{"formula": "alpha-quartz silica", "case": "Ge–F complex (Ge_Si–F_O), charge 0, spin 1/2, about C1 symmetry, nucleus: O with 1 Si at 1.62 Å and 1 Ge at 1.76 Å, 1.76 Å from the atom with the most spin, mean of 2 alike", "xc": "PBEsol on HSE06 geometries", "isotropic ¹⁷O HFCC [MHz]": -48.8, "¹⁷O axial hyperfine parameter b with A∥ = a + 2b [MHz]": -19.1, "¹⁷O CQ [MHz]": -5.33, "N↑ − N↓ in the atom's Voronoi cell [electrons]": 0.114}
{"formula": "monoclinic HfO2", "sg": "P21/c", "case": "Si on Hf's site next to a vacancy of O, charge +1, spin 1/2, on the O site with 3 Hf at a mean 2.08 Å, about C1 symmetry, nucleus: O with 4 Hf at 2.16 to 2.29 Å, 5.89 Å from the atom with the most spin", "xc": "DD-PBE0 on HSE06 geometries", "remark": "this charge is never the stable one", "isotropic ¹⁷O HFCC [MHz]": -19.6, "¹⁷O axial hyperfine parameter b with A∥ = a + 2b [MHz]": -1.51, "¹⁷O CQ [MHz]": -1.24, "N↑ − N↓ in the atom's Voronoi cell [electrons]": 0.013}